CGe2Si (P3m1, No. 156) was studied in DFT (r2SCAN) (remark: doubtful: it includes the strain energy of another functional's geometry), where its formation energy equals 0.98 eV per atom.
Within DFT (PBEsol), AgAu2Sn (Cmc2_1, No. 36) is found to have a volume of 19.0 Å³ per atom.